According to DFT-PBE, K2CdSe2O6 (space group R-3m) (-0.5% biaxial strain in the (0001) plane) has a perpendicular strain ε⊥ along the (0001) normal of 0.344 %.